First-principles data

compound  functional  remark  log₁₀ of the second-order rate constant (cm³ molecule⁻¹ s⁻¹) in the infinite-pressure limit at 100 °C  log₁₀ of the second-order rate constant (cm³ molecule⁻¹ s⁻¹) in the infinite-pressure limit at 200 °C  log₁₀ of the second-order rate constant (cm³ molecule⁻¹ s⁻¹) in the infinite-pressure limit at 300 °C  log₁₀ of the second-order rate constant (cm³ molecule⁻¹ s⁻¹) in the infinite-pressure limit at 400 °C
gas-phase insertion TaH3Cp2 + SiF2 → TaH2(SiHF2)Cp2  transition-state theory with Eckart tunneling on r2SCAN-D4//ωB97X-D3(BJ)  the same calculation in ωB97M-V missed its lab check on rates; overstated, as the saddle lies below the reactants; may be far slower at low pressure  -10.6  -11.5  -12.1  -12.5